First-principles data

Formula & Case & Theory & Number of tail bonds in the gauche conformation [per cell] & Mean molecule–substrate bond count [per molecule] & avg. bond length, adsorbate O to substrate Al [Å] \\
\hline
bare (10-10)-oriented AlN surface & ordered monolayer of the alcohol C4H10O (R-OH → RO* + H*, R = butyl, H* on a surface anion), 4.32 molecules/nm², 2 per cell & rev-vdW-DF2 & 0 & 1 & 1.75 \\